Simulation summary

According to HSE06, In4AlNSb4 (space group R3m, No. 160) has a density of states within about 0.2 eV of the Fermi level of 0.091 states/eV per atom.

At the PBEsol level, BaMg2LaFe (space group P4/mmm) shows a volume of 27 Å³/atom.

According to HSE06+D3(BJ), ZrSnPtSe6 (space group R3, No. 146) (at 1 GPa) has a calculated smallest direct gap of 1.628 eV.

According to HISS, Ba4Pd (space group Pm-3m, No. 221) (on the lattice of Ba4Ni) has a density of states within about 0.2 eV of the Fermi level of 0.715 states/eV per atom, a shear modulus (Hill average) of 8.70 GPa, a Young's modulus (Hill average) of 22.22 GPa, an elastic constant C11 of 28.29 GPa, an elastic constant C12 of 10.79 GPa and an elastic constant C44 of 8.67 GPa.

At the HISS+SOC level, Ba3Ag2Sb4 (space group C2/m, No. 12) (+4.5% shear strain between [001] and [010]) shows a calculated band gap of 0.0 eV.

At the HSE06 level, Cu2MgGeTe4 (space group I-4, No. 82) shows a calculated smallest direct gap of 0.819 eV and a hole mass (harmonic mean over directions) of 0.207 m_e.

At the HSE06 level, BeHg4Se3S2 (space group Imm2) (remark: doubtful: it includes the strain energy of another functional's geometry) shows a formation energy of -0.4 eV/atom.

According to HSE06, ordered Ge1.5Si0.5C (space group Imm2, No. 44) has a calculated band gap of 0.0 eV.